First-principles data

ZnAuYCa [F-43m, cubic] / r2SCAN meta-GGA / reflectance (450 nm): 41 % / reflectance (550 nm): 40 % / reflectance (633 nm): 45 % / reflectance (650 nm): 47 %